Computed values

Randomly distributed P_Co substitutional defects in hexagonal Co (P6_3/mmc) (6.2 per 100 lattice sites, begun with parallel moments) was studied in LDA on PBEsol geometries, where its g(EF), electronic density of states per atom at the Fermi level equals 0.93 states/(eV atom).
A free-standing (111) slab, 2.3 nm thick, of cubic Al (Fm-3m) (10 atomic layers) was studied in r2SCAN meta-GGA, where its g(EF), electronic density of states per atom at the Fermi level equals 0.365 states/(eV atom).
A free-standing [100] NW (diameter 1.06 nm) of cubic Ag (Fm-3m) (21 atoms per repeat) was studied in RPBE on rescaled r²SCAN geometries, where its g(EF), electronic density of states per atom at the Fermi level equals 0.321 states/(eV atom).
A random distribution of interstitial boron in cubic Mo (Im-3m) (6.0 per 100 lattice sites) was studied in r²SCAN on PBEsol geometries, where its g(EF), electronic density of states per atom at the Fermi level equals 0.61 states/(eV atom).
Within PBEsol on rescaled r²SCAN geometries, a free-standing (010) slab, 1.84 nm thick, of orthorhombic NiSi (Pnma) (11 atomic layers, with 3.5 H atoms/nm² adsorbed in an ordered layer on the top face) is found to have a Fermi-level DOS normalized per conductor atom of 0.324 states/(eV atom).
Si lattice sites left vacant at random in tetragonal MoSi2 (I4/mmm) (5.8 per 100 lattice sites, or 9% of the Si sites) was studied in DFT (PBEsol), where its g(EF), electronic density of states per atom at the Fermi level equals 0.47 states/(eV atom).
C lattice sites left vacant at random in hexagonal WC (P-6m2) (11.8 per 100 lattice sites, or 24% of the C sites) was studied in LDA on PBEsol geometries, where its g(EF), electronic density of states per atom at the Fermi level equals 0.39 states/(eV atom).
Within LDA on PBEsol geometries, randomly distributed H_N substitutional defects in cubic TiN (Fm-3m) (12.0 per 100 lattice sites, or 24% of the N sites) is found to have a g(EF), electronic density of states per atom at the Fermi level of 0.43 states/(eV atom).
Within r2SCAN meta-GGA, a free-standing [111] NW (diameter 1.73 nm) of cubic Ta (Im-3m) (37 atoms per repeat) (remark: magnetic here, unlike the bulk, perhaps spuriously; functionals differ widely on its moments; its moments gain little, and may vanish with more k-points) is found to have a g(EF), electronic density of states per atom at the Fermi level of 0.935 states/(eV atom).
Within r²SCAN on PBEsol geometries, antisite mixing between the sublattices of cubic RuAl (Pm-3m) (long-range order parameter 0.75, where 1 is ordered and 0 random) (remark: run without spin, though such a defect may be magnetic) is found to have a g(EF), electronic density of states per atom at the Fermi level of 0.55 states/(eV atom) and an energy per atom relative to the perfect crystal of 0.134 eV/atom.
Randomly distributed Al_Os substitutional defects in cubic OsAl (Pm-3m) (6.1 per 100 lattice sites, or 12% of the Os sites) was studied in r²SCAN on PBEsol geometries, where its g(EF), electronic density of states per atom at the Fermi level equals 0.52 states/(eV atom).
Within r²SCAN on PBEsol geometries, a random distribution of interstitial carbon in cubic Rh (Fm-3m) (2.9 per 100 lattice sites) is found to have a g(EF), electronic density of states per atom at the Fermi level of 1.2 states/(eV atom).